{"compound": "WP", "space_group": "P-6m2", "method": "optB88-vdW", "elastic constant C13 [GPa]": 157.7, "elastic constant C33 [GPa]": 505.9, "elastic constant C44 [GPa]": 166.6}